| crystal | space group | functional | result |
|---|---|---|---|
| Hg4CdZnSe2Te4 | C2, no. 5 | r2SCAN | electron effective mass 0.36 m_e |
| H4Pb2CuO4Br2 | P4mm, no. 99 | r2SCAN | volume 15.8 Å³/atom |